DFT results

Crystal & Symmetry & Case & Functional & Surface energy per unit area [J/m2] \\
\hline
tetragonal Mo5Ta3(100) slab & I4/mmm & 11.2 Å film & r2SCAN & 2.98 \\